Computed values

At the PBEsol level, KNaTeBr4Cl2 (C2) shows a highest zone-centre vibration of the computed cell of 245.5 cm⁻¹ and an energy of mixing from KNaTeBr6 and KNaTeCl6 in the P312 structure of -0.237 meV/atom.
According to PBEsol, Mn3HgTe4 (P1) (uniaxial strain ∥ [010]: +1.5%) has a highest zone-centre vibration of the computed cell of 204.8 cm⁻¹, a largest spin moment on one atom of 4.191 μB, an energy relative to the unstrained cell of 0.951 meV/atom and a uniaxial stress, positive in tension of 0.685 GPa.